First-principles data

Crystal	Symmetry	System	Theory	Remark	Magnetic moment [Bohr magnetons per atom]
CaVAs2O8	C2/m	(100) surface, 4.0 Å film	HSE06 hybrid DFT	-	0.08
Co4 Fe1 Ni7(001) slab	#2	film thickness 18.0 Å	HSE03	-	1.39
F6 Mg1 Mn2(0001) slab	#148	film thickness 15.2 Å	r²SCAN+rVV10	-	1.11
copper pyrovanadate(010) slab	#43	film thickness 15.2 Å	DFT (PBEsol)	not the ground state	0.17
americium(III) chloride	#176	-	TASK	-	1.50
Gd1 O4 Sr2(100) slab	#55	film thickness 12.2 Å	HISS	-	0.86
Ga2MnWO8	Cmmm	(100) surface, 9.5 Å film	HSE06 hybrid DFT	-	0.25
Cr1 Cs4 S4	#121	-	DFT (PBEsol)	-	0.22
L21 Zr2TiAl	-	-	r2SCAN meta-GGA	-	0.62
Al3 Pt1 Ti2	#194	-	WC	-	0.17
copper chromium disulfide(11-20) slab	#160	film thickness 5.2 Å	DFT (PBEsol)	-	0.75
Sn3 U1(111) slab	#221	film thickness 10.5 Å	r2SCAN meta-GGA	not the ground state; doubtful	0.62
Sn2NiF6	P-3	-	TASK	-	0.22
LiBa2RuO6	Fm-3m	-	HSE06 hybrid DFT	-	0.10
Co2 Fe1(001) slab	#12	film thickness 4.0 Å	PBEsol+SOC	-	2.10
O6 Ta1 Ti2(001) slab	#136	film thickness 13.4 Å	HSEsol	-	0.11